DFT results

Task: estimate the r²SCAN result for a neutral Pd vacancy in Co3PdNi3 (R3) (28-atom cell).
Answer: density of states N(E) averaged over approximately E_F ± 0.4 eV 0.998 states/eV per atom, DOS spin polarization near E_F -73.05 %, net μ_spin per cell 32.34 μ_B and max. atomic spin moment m_s 2.057 μ_B

Q: What does vdW-DF-cx give for Sc₄BiTe₃ (Pmmm, No. 47) (remark: doubtful: it includes the strain energy of another functional's geometry)?
A: The ΔH_f is -1.1 eV atom⁻¹.

Q: What does r²SCAN give for CdC₄N₂H₄Cl₂(100) surface (C2/m, No. 12) (17.3 Å film)?
A: The conduction band minimum below the vacuum level is 4.0 eV.

Q: What does GW (G0W0 from r2SCAN) give for alpha-SrSiO₃?
A: The theoretical largest eigenvalue gap in the neighborhood of the Fermi level is 7.312 eV and the theoretical electronic gap between occupied and empty levels is 7.312 eV.